DFT results

Co2P5O16 (space group P2/c) / r²SCAN+U / formation energy -2.03 eV/atom
MgTiIrGa (space group F-43m) / r²SCAN / wavelength (dip in reflectance) 520 nm / reflectance (dip in reflectance) 42 %
Ge1 La1 Rh2 (space group Cmcm) / r²SCAN / colour CIELAB (L*) 77 / colour CIELAB (a*) -1 / colour CIELAB (b*) 1 / colour CIELAB (C*) 1
Ba4 Ca1 Mn2 Mo1 O12 (space group R3m) / r²SCAN+U / mean Bader charge (Ba) 1.62 e / mean Bader charge (Ca) 1.56 e / mean Bader charge (Mn) 1.94 e / mean Bader charge (Mo) 2.85 e / mean Bader charge (O) -1.23 e
Al2 O7 Sb2 Tl2 (space group P-3m1) / r²SCAN / electrons per atom (filled shells, Sb 5s) 1.4 / band centre from the valence band top (filled shells, Sb 5s) -5.84 eV / electrons per atom (filled shells, Sb 5p) 1.6 / band centre from the valence band top (filled shells, Sb 5p) -2.95 eV / electrons per atom (filled shells, O 2p) 5.1 / band centre from the valence band top (filled shells, O 2p) -2.32 eV
MgNiCo3O8 (space group R-3m) / r²SCAN+U / site moments (Ni) -1.66 μB / site moments (Co) 1.03 μB
ZnMnSi4O10 (space group P4/ncc) / r²SCAN+U shifted to the HSE06 gap / refractive index at long wavelengths 1.62 / electronic permittivity 2.64 / refractive index at 589 nm 1.64 / birefringence at long wavelengths 0.005 / birefringence at 589 nm 0.006 / Abbe number 63
I1 K2 Na1 O1 (space group P4/mmm) / r²SCAN+rVV10 / electrons per atom (filled shells, K 3p) 6.0 / band centre from the valence band top (filled shells, K 3p) -13.64 eV / electrons per atom (filled shells, O 2p) 5.4 / band centre from the valence band top (filled shells, O 2p) -0.47 eV / electrons per atom (filled shells, I 5p) 5.6 / band centre from the valence band top (filled shells, I 5p) -3.43 eV
pyroxene SrMnGe2O6 / r²SCAN+U / elastic constant (C44) 49.4 GPa / elastic constant (C55) 44.8 GPa / elastic constant (C66) 57.2 GPa / elastic constant (C15) 10.3 GPa / elastic constant (C25) 5.5 GPa / elastic constant (C35) 10.9 GPa
C7H15NO3 (space group P21) / r²SCAN+rVV10 / elastic constant (C44) 4.3 GPa / elastic constant (C55) 13.1 GPa / elastic constant (C66) 6.1 GPa / elastic constant (C15) 0.8 GPa / elastic constant (C25) 1.2 GPa / elastic constant (C35) -10.1 GPa
Al4 Cu1 Ge2 Y1 (space group R-3m) / r²SCAN / shear modulus 63.2 GPa / Young's modulus 154 GPa / Poisson ratio 0.22 / density 4.49 g/cm³ / hydrostatic bulk modulus 89.8 GPa / universal anisotropy index 0.18
half-Heusler TiCoAs / r²SCAN / bulk modulus 177 GPa